At the r2SCAN meta-GGA level, Cu2NiMg (I4/mmm) shows a mean Bader charge (Mg) of 1.59 e, a mean Bader charge (Ni) of -0.61 e and a mean Bader charge (Cu) of -0.49 e. At the r2SCAN+U level, VTi2O6 (Pnnm) shows a mean Bader charge (Ti) of 2.40 e, a mean Bader charge (V) of 2.23 e and a mean Bader charge (O) of -1.17 e. At the r2SCAN+rVV10 level, Ba2AlSb2 (Ibam) shows a mean Bader charge (Ba) of 1.24 e, a mean Bader charge (Al) of 1.13 e and a mean Bader charge (Sb) of -1.80 e. According to r2SCAN meta-GGA, IrNi5Fe2 (Pbam) has a mean Bader charge (Fe) of 0.61 e, a mean Bader charge (Ni) of -0.08 e and a mean Bader charge (Ir) of -0.81 e. According to r2SCAN meta-GGA, Zn11PtY (C2/m) has a mean Bader charge (Y) of 1.66 e, a mean Bader charge (Pt) of -1.30 e and a mean Bader charge (Zn) of -0.03 e. According to r2SCAN+U, BaMn2V2O8 (I41/acd) has a mean Bader charge (Ba) of 1.65 e, a mean Bader charge (Mn) of 1.60 e, a mean Bader charge (V) of 2.25 e and a mean Bader charge (O) of -1.17 e. At the r2SCAN meta-GGA level, VPaBa2O6 (Fm-3m) shows a mean Bader charge (Ba) of 1.58 e, a mean Bader charge (Pa) of 2.83 e, a mean Bader charge (V) of 1.96 e and a mean Bader charge (O) of -1.32 e. At the r2SCAN+rVV10 level, C9H20N2O4 (P21) shows a mean Bader charge (C) of 0.46 e, a mean Bader charge (H) of 0.17 e, a mean Bader charge (O) of -1.28 e and a mean Bader charge (N) of -1.19 e.